First-principles data

Al₃PdNi₂Zr₃ in #189, (0001) surface plane, Zr₃Pd-terminated, with Ni₂Al₃ beneath by r²SCAN → electron work function 3.6 eV
alpha-quartz SiO₂ in #154, Zn substituting for Si (ZnSi), at the chemical potential limit most favorable to the defect by r2SCAN with HSE06 band edges (remark: further charges may be stable) → E_f(q = -1, EF = E_VBM) 6.65 eV, E_f(q = -2, EF = E_VBM) 11.10 eV
Zr₃N₄ in #62, neutral Zr vacancy (VZr), Wyckoff position 4c at (0.23, 0.25, 0.85), Zr-rich limit by r²SCAN → formation energy 9.6 eV
Co₂Se₂BrCl in #25 by r2SCAN+rVV10 → single-layer total magnetization 0.07 μB per formula unit, layer thickness d (between outermost atomic centres) 5.31 Å, layer strain upon isolation from the bulk -0.3 %, d_interlayer (bulk) 7.40 Å, nearest atom-pair distance across the interlayer gap 3.61 Å
In₂PdSr in #63, dilute Sc solute by r²SCAN (remark: it replaces Sr; with a chemical potential of -1.25 eV for the replaced atom) → solution energy referenced to the solute's elemental chemical potential -0.50 eV
stoiberite (V₂Cu₅O₁₀), (001) surface plane, Cu-terminated, with 2 O, CuO and CuVO beneath by r²SCAN → sphere-integrated magnetic moment of the topmost copper atoms 0.58 μB
NaFe₃S₂O₁₄H₆ in #5, neutral O vacancy (VO), Wyckoff position 4c at (0.1, 0.48, 0.4), O-rich limit by r2SCAN+U → change in net magnetisation 0.0 μB
BeB₁₂C₂ in #166, (10-14) surface plane, terminated by 3 B, with 3 B and C beneath, from the bulk band edges by r²SCAN → electron affinity 5.3 eV
BaAl₂O₇B₂ in #155, Si substituting for B (SiB) by r2SCAN with HSE06 band edges → ZPL (h⁺ capture at q = 0) 3.21 eV, lattice reorganization energy λ (h⁺ capture, initial q = 0) 2.00 eV, mean phonon energy of the q → q + 1 hole-capture transition with q = 0 58 meV, classical barrier ΔEb for non-radiative hole capture in the 0 charge state 0.19 eV, Eem (radiative h⁺ capture, initial charge 0) 1.22 eV, emission FWHM at room temperature for hole capture in charge state 0 0.89 eV
quadruple perovskite Fe₄Cu₃LaO₁₂ by r2SCAN+U → magnetic moment per atom 0.0 μ_B/atom
Al₆RhLa in #123, (100) surface plane, LaRhAl₂-terminated, with 4 Al beneath by r²SCAN → electron work function 3.8 eV
Ga₂SbP in #122, Sb-on-Ga antisite (SbGa), at the chemical potential limit most favorable to the defect by r2SCAN with HSE06 band edges (remark: further charges may be stable) → formation energy (EF = Eg/2) 2.00 eV